DFT results

Formula & Space group & Case & Functional & Remark & Result \\
\hline
Al(CH3CH(CH2)CH3)2(CH2CHCH2) adsorbed on Al/Co-terminated CoAl(110) & - & - & detailed balance with unit sticking on rev-vdW-DF2 & this method missed its lab check on binding energies; a bond is so stretched that an adsorbate may be little more than its pieces; the program warned about an electronic state; some starts fell apart, so it may be short-lived & log10(k$_{des}$/s⁻¹) at 200 °C -14.3; log10(k$_{des}$/s⁻¹) at 300 °C -8.4; log10(k$_{des}$/s⁻¹) at 400 °C -4.3 \\
copper & Fm-3m, cubic & Ru-Ru pair (Ru on Cu's site), 108-site supercell, 3.64 Å apart, on lattice sites 3.57 Å apart, sharing 4 host neighbours & PBEsol on rescaled r2SCAN geometries & the same calculation in r2SCAN missed its lab check on indium's pairs in Cu and Ag; the interaction reaches far, so further shells and periodic images may matter; may not be converged with the k-mesh & pair binding energy (positive when binding is favorable) -0.029 eV \\
amorphous Ga-Zn-O with Ga:Zn = 2:1 & - & O atom (bonded to 3 Ga at 1.85 to 1.91 Å), defect-free, quenched sample 2 & LAK on r2SCAN geometries & such values missed their lab check; a learned potential made the glass & nuclear quadrupole coupling constant C_Q of ¹⁷O 5.73 MHz \\
amorphous InGaZnO$_{4}$ generated with a cooling rate of 270 K/ps & - & Ga atom (bonded to 4 O at 1.81 to 1.89 Å), defect-free, quenched sample 3 & LAK on r2SCAN geometries & such values missed their lab check; a learned potential made the glass & ⁷¹Ga C_Q 14.8 MHz \\